- 3R-stacked bilayer WS₂ (AbA BcB), in-plane lattice strained +2% along both axes, site letters run upward, cations lowercase and anions uppercase: r2SCAN+rVV10 (remark: not checked against measurements) net electron gain of the top layer from the bottom layer 1.88 ×10¹² cm⁻²